Calculated properties

We ran GLLB-SC on SiPCl [#1] (+0.8% [001] uniaxial strain) and found that its theoretical bandgap is 1.63 eV.
When rock salt titanium carbide (at 12 gigapascals) is calculated with PBEsol, the theoretical bandgap is 0.00 eV.
When ordered AlP0.5As0.5 [#156] (ε_biax = +3% in the (0001) plane) is calculated with PBE, the theoretical bandgap is 1.36 eV.
When MoReS2Se2 [#187] (ε_biax = +3.6% in the (0001) plane, all other strains zero) is calculated with r2SCAN, the theoretical bandgap is 0.00 eV.
We ran MS2 on Sr2CrN3 [#2] and found that its theoretical bandgap is 1.14 eV.
When ordered Cs0.5Rb0.5MgF3 [#187] is calculated with mBJ, the theoretical bandgap is 10.03 eV.
When cubic zirconium oxysulfide is calculated with PBE, the theoretical bandgap is 2.46 eV.
We ran PBE on a two-dimensional crystal of WTaS2Se2 and found that its theoretical bandgap is 0.00 eV.
We ran PBEsol+SOC on a two-dimensional crystal of GST124 (GeSb2Te4) and found that its theoretical bandgap is 0.49 eV.
When Ga4PAsSb2 [P3m1] (on the lattice of In4PAsSb2) is calculated with PBEsol, the theoretical bandgap is 0.00 eV.
We ran r2SCAN on ZrMoN2 [#187] (ε_biax = -1% in the (10-10) plane) and found that its theoretical bandgap is 0.00 eV.
We ran r2SCAN on Cd3SeTe2 [#21] and found that its theoretical bandgap is 0.39 eV.
We ran PBE on WIr3O8 [C2/m] (-0.75% biaxial strain in the (100) plane) and found that its theoretical bandgap is 0.00 eV.
We ran RPBE+SOC on ordered Hf0.5Zr0.5Se2 [#115] (at 2 gigapascals) and found that its theoretical bandgap is 0.27 eV.
We ran HSE06@PBE on a two-dimensional crystal of PtSSe and found that its theoretical bandgap is 2.27 eV.
When SiIn [Fm-3m] is calculated with PBE, the theoretical bandgap is 0.00 eV.
We ran HSE06@PBE on GeSi5C6 [P3m1] (on the lattice of SnSi5C6) and found that its theoretical bandgap is 2.69 eV.
When Na4Au2CTe [#38] (in the unit cell of Na4Au2CSe) is calculated with PBEsol, the theoretical bandgap is 0.00 eV.
We ran TPSS on thallium tetrachlorozincate (Tl2ZnCl4) [#4] (in the unit cell of Tl2ZnBr4) and found that its theoretical bandgap is 4.21 eV.
When BN [Fmm2] is calculated with GW (G0W0@PBEsol), the theoretical bandgap is 4.98 eV. As measured, BN (hexagonal, P63/mmc) has a band gap of 5.97 eV (single crystal).
We ran r2SCAN on SnSF2 [#123] and found that its theoretical bandgap is 0.00 eV.
We ran PBEsol on CaMnFeP2 [#119] (in the unit cell of CaMnFeAs2) and found that its theoretical bandgap is 0.00 eV.
We ran HSE06 on CsRbSnCl6 [F-43m] and found that its theoretical bandgap is 3.94 eV.
We ran PBE0 on Ge5Si3 [P3m1] (+3.6% uniaxial strain along [1-100]) (remark: doubtful: the step to a band edge, which was taken from another method's bands, may not hold here) and found that its theoretical bandgap is 0.00 eV.